* SnTlBr₃ [#161]: PBEsol+SOC (remark: doubtful: it includes the strain energy of another functional's geometry) formation energy -0.9 eV/atom
* GaCsTe₂ [#2]: DFT (PBEsol) formation energy -0.7 eV/atom
* Ca₂SiSe₂S₂ [#9]: DFT-LDA (remark: doubtful: it includes the strain energy of another functional's geometry) formation energy -1.5 eV/atom
* BiInSb2Se6 [Imm2]: PET-OMAD-S (machine-learned potential) formation energy -0.2 eV/atom
* Al₄CuRh₃ [#123]: BLYP (remark: doubtful: it includes the strain energy of another functional's geometry) formation energy -0.8 eV/atom
* In₂S₂Te [#109]: optPBE-vdW formation energy -0.5 eV/atom
* Au₂Cs₃Cl [#71]: DFT (r2SCAN) formation energy -0.9 eV/atom
* TiAgCuFr₂Te₄ [#21]: DFT (r2SCAN) formation energy -0.9 eV/atom
* Al₂CoY [#63]: hybrid DFT (HSE06) formation energy -0.4 eV/atom
* AlScMnS₂Se₂ [#1]: TPSS (remark: doubtful: it includes the strain energy of another functional's geometry) formation energy -1.1 eV/atom
* SrCO₃ [#160]: BEEF-vdW formation energy -2.3 eV/atom; vs experimental value: SrCO3 (Pnma): formation enthalpy -1220.1 kJ/mol (298 K)
* P4Se3 [Pnma]: rVV10 formation energy 0.0 eV/atom
* HgPdSc₄ [#123]: TM formation energy -0.4 eV/atom
* CaLuRh2 [P4/mmm]: PET-OMat-S (machine-learned potential) formation energy -0.7 eV/atom
* BaAu2PbTe4 [I222]: DFT (r2SCAN) formation energy -0.6 eV/atom
* Zn₆S₅Se [#21]: DFT-LDA (remark: doubtful: it includes the strain energy of another functional's geometry) formation energy -0.9 eV/atom
* IrB₄ [#166]: TM formation energy 0.1 eV/atom
* ZnCaP [#12]: PBEsol+D3(BJ) formation energy -0.8 eV/atom
* GaSb₄P₂As₃ [#119]: DFT (r2SCAN) formation energy 0.2 eV/atom
* CaIrGaZn [R3m]: DFT (PBEsol) formation energy -0.4 eV/atom
* InAl4P4As [R3m]: vdW-DF-C09 (remark: doubtful: it includes the strain energy of another functional's geometry) formation energy -0.5 eV/atom
* ordered Y₂Se₀.₅S₂.₅ [#2]: DFT (PBEsol) formation energy -2.1 eV/atom
* Ag₂Ta [#63]: hybrid DFT (HSE06) (remark: doubtful: it includes the strain energy of another functional's geometry) formation energy 0.5 eV/atom
* ordered Hf₀.₅Zr₀.₅AsS [#44]: DFT (PBEsol) formation energy -1.3 eV/atom